Y2Pd in Pnma was studied in GGA-PBEsol, where its magnetic moment per atom equals 0.0 μ_B/atom.
Within r²SCAN, Ta2FeCo3Al2 in Pn-3m is found to have a magnetic moment per atom of 0.4 μ_B/atom.
Within r²SCANh, a neutral vacant oxygen site in 3R-copper aluminum oxide is found to have a change in total supercell magnetisation on introducing a vacancy of 0.00 μB.
Hf32Pb16O in I-42m (no spin) was studied in r²SCAN, where its density ρ equals 13.86 g/cc, its cohesion energy equals 5.37 eV per atom and its density of states at the Fermi level equals 0.38 per eV per atom.
Within r²SCAN, TiRu4Ga5 in Cmmm is found to have a bulk modulus of 197 GPa.
HfFeAl in Imma was studied in r²SCAN, where its average volume per atom equals 16 Å³ per atom.
Lanthanum at the radium position in Ra3SiO in Pnma was studied in the study of a defect (r²SCAN+rVV10, against HSE06's band edges), where its formation energy of the defect with the Fermi level at mid-gap, under growth conditions that favour it equals 0.49 eV.
A neutral vacant oxygen site in Bi12SnO20 in I23 (O-rich) was studied in r²SCAN, where its formation energy E_f equals 2.6 eV.